{"compound": "hexagonal La₂O₃", "system": "Si_La-Ge_La pair, charge +1, spin 1/2, about C1 symmetry, nucleus: Ge with 3 O at 1.80 to 1.87 Å, part of the defect and with the most spin", "method": "PBEsol on HSE06 geometries", "remark": "this charge is never the stable one", "C_Q(⁷³Ge) [MHz]": -23.4, "site spin magnetisation (Voronoi-cell integration) [electrons]": 0.439}
{"compound": "interstitial O in amorphous Ga-Zn oxide (Ga:Zn = 1:2)", "system": "at a site where it rests at charge 0 as a peroxide ion, with O bonded to Ga at 1.94 Å, Ga at 1.94 Å, and O bonded to Zn at 2.05 Å, Zn at 2.06 Å, Fermi level at the conduction band minimum, against ½O2", "method": "DD-PBE0", "remark": "a learned potential made the glass; not checked against measurements, and a related check on crystals missed; one site in one model", "E_form, charge state 0 [eV]": 1.04}
{"compound": "2H-AlN", "system": "V_N-Ga_Al pair, net spin 1 μB at charge 0 and 0 μB at charge -1, in a metastable form at charge 0", "method": "HSE", "remark": "such values missed their lab check", "full width at half maximum of the emission band at 0 K for hole capture at charge -1 [eV]": 0.53}
{"compound": "adsorbate-free Ge(001)-(2x1)", "system": "band of the bend of GeH bonded to three Ge (2 modes per cell) at the reacting site after the step AsH3(g) → AsH2* + H* (at the two atoms of one dimer (bare Ge and bare Ge)), 2.6 nm² cell", "method": "GGA-PBEsol", "remark": "the product may have lower forms", "intensity-weighted band centre (harmonic) [1/cm]": 523}
{"compound": "hydroxylated α-Al2O3(0001), with 15.3 bridging OH per nm²", "system": "Cl atom (in Cl4Si2; bonded to Si; accepting an H bond from O; one of 3 alike) of the adsorbed product of the step O-H* + O-Si(SiCl3)Cl2* → (O)2Si(SiCl3)Cl* + HCl (earlier: Si2Cl6 binds at O-H and loses Cl as HCl; SiCl3 = trichlorosilyl), coverage 0.73 per nm²", "method": "r2SCAN on r2SCAN+rVV10 geometries", "remark": "the product may have lower forms", "ground-state partial charge on Cl from Bader analysis [e]": -0.74, "Bader charge on Cl in the core-hole state, including the charge of the hole [e]": 0.00, "ΔN_Bader of the adsorbate (core-hole state minus ground state, overestimates charge transfer)": 0.12, "difference between the highest and lowest initial-state Cl 2p3/2 shifts of like atoms [eV]": 0.40}
{"compound": "the reaction Ni(tmeda)Cl2* + Zn* → Ni(tmeda)Cl* + ZnCl* on Ni(111)", "system": "tmeda: tetramethylethylenediamine", "method": "RPBE//rev-vdW-DF2", "remark": "only an estimate, as no saddle converged", "activation energy E_a (reference: reactants adsorbed separately) [eV]": 0.62}
{"compound": "the aqueous cleavage of the B-O bond of BF2-OSi(OH)3 (a cluster model of borosilicate glass) by F⁻ with NH4⁺", "system": "3 further explicit waters, etchant at 1 mol/L, its parts already together, associative path", "method": "PBE0-D3(BJ)/SMD//B3LYP-D4", "remark": "this method missed its lab check; no saddle was found, so a constrained structure stands in for it; in ωB97M-V/SMD it lies below a neighboring minimum, so is no barrier from that side", "ΔG(separated reactants → TS1) for B-O formation with 2 H transfers at 25 °C [kJ/mol]": 5.9}
{"compound": "a free-standing (001) film of 6 cation layers cut from monoclinic (P21/c) ZrO2", "system": "2×1 cell, bare, doped with 2 Ga for Zr and 1 O vacancy per 54 Å² cell, dopants in the outermost cation layer", "method": "PBEsol on r2SCAN+rVV10 geometries", "remark": "the same calculation in r2SCAN+rVV10 missed its lab check; the doped film is only metastable with the dopants in the middle", "segregation energy of gallium relative to the middle of the film, negative if favourable [eV per Ga]": -0.872}
{"compound": "bilayer of MoSiGeN4 (N-Si-N-Mo-N-Ge-N from the bottom) on MoSiGeN4 (N-Ge-N-Mo-N-Si-N from the bottom) in AbBcBbA BcCaCcB stacking", "system": "sites lettered from the bottom, anions in capitals", "method": "rev-vdW-DF2 with spin-orbit coupling", "remark": "not checked against measurements", "theoretical E_gap [eV]": 1.2}
{"compound": "polar tetragonal (P4mm) BaTiO₃(001) slab between the (001) faces of two short-circuited platinum electrodes", "system": "17 cation planes thick, ending in BaO, fcc Pt strained to fit the film, abrupt single-domain model, with Ca in place of all the outermost cations at its top interface, polarized away from the top interface", "method": "PBEsol on r2SCAN+rVV10 geometries", "remark": "not checked against measurements", "out-of-plane electric field in the film (negative when opposite to the polarization) [MV/cm]": 0.6}
{"compound": "SrF2(111)", "system": "reaction Sr* + F* + HI(g) → SrI* + HF(g) at a top Sr atom (originally bonded to 7 F), 1.29 nm² cell", "method": "RPBE//r2SCAN+rVV10", "remark": "not checked against measurements", "ligand uptake energy (negative = exothermic) [eV]": 0.03}
{"compound": "Pd₂Si", "space_group": "P-62m", "system": "vacancy-mediated iridium diffusion, on Pd's site, paired with a vacancy of Pd", "method": "PBEsol on r2SCAN geometries", "remark": "not checked against measurements; activation energies built on it missed their lab check", "migration energy along [001] [eV]": 1.51, "E_m (3D), upper bound [eV]": 1.95, "peak energy of the highest impurity–vacancy exchange step, measured from the most strongly bound impurity–vacancy pair [eV]": 1.51}
{"compound": "polar orthorhombic (Pca21) ZrO2 with Ca on 6.25% of the cation sites and Nb on 12.5% of the cation sites", "system": "stress-free, one quasi-random Zr26Nb4Ca2O64 cell", "method": "r2SCAN+rVV10", "mean Z* of Nb [e]": 6.23, "mean Z* of Zr [e]": 5.42, "mean Z* of Ca [e]": 2.58, "mean Z* of O [e]": -2.67}
{"compound": "θ-TaN(0001), with a full layer of NH in the places of the next N", "system": "band of the N-H stretch of NH bonded to three Ta (12 modes per cell), 0.9 nm² cell", "method": "GGA-PBEsol", "remark": "not checked against measurements; this method's intensities are noisy here, and weak ones by twofold or more; an idealized termination", "infrared intensity I_⊥ (per cell, field perpendicular to the surface plane) [km/mol]": 0.7}
{"compound": "cubic ZnS", "system": "Pd_Zn center", "method": "r2SCAN with HSE06 band edges", "remark": "less sure for a partly filled d or f shell; the host's gap may be too narrow", "(+/0) level relative to the valence band maximum [eV]": 0.71, "(+/0) level's depth below the conduction band minimum [eV]": 2.67, "(0/-) level relative to the valence band maximum [eV]": 1.81, "(0/-) level's depth below the conduction band minimum [eV]": 1.57, "(-/2-) level relative to the valence band maximum [eV]": 2.98, "(-/2-) level's depth below the conduction band minimum [eV]": 0.40}
{"compound": "the aqueous cleavage of the Si-N bond of SiF2-NH in the ring SiF2NH(SiH2NH) (a cluster model of silicon nitride) by F⁻", "system": "3 further explicit waters, etchant at 1 mol/L, associative path", "method": "r2SCAN-D4/SMD//B3LYP-D4", "remark": "this method missed its lab check; ωB97M-V's Si-N barriers are far below those from measured etch rates", "Δ‡G at 25 °C (greatest increase from the reactants or any preceding local minimum) [kJ/mol]": 27.3, "log10 of the reaction rate per bond in 1/s from the Eyring equation at 25 °C with 1 M etchant": 8.0}